{"formula": "Au8Ag3Ga2(110) surface", "sg": "Cmmm", "case": "7.0 Å film", "xc": "DFT-HSE06", "remark": "doubtful", "electron work function [eV]": 4.6}
{"formula": "MgLaPdSi2(100) surface", "sg": "I-4m2", "case": "10.4 Å film", "xc": "optB88-vdW", "density of states within about 0.2 eV of the Fermi energy [states/eV per atom]": 0.397}
{"formula": "EuH2(001) surface", "sg": "Pnma", "case": "13.8 Å film", "xc": "MACE-MPA-0+D3(BJ) (machine-learned potential)", "surface energy [J/m²]": 0.9}
{"formula": "RbNaZnS2", "sg": "C2/c", "xc": "DFT-r2SCAN", "m_e* [mₑ]": 0.28}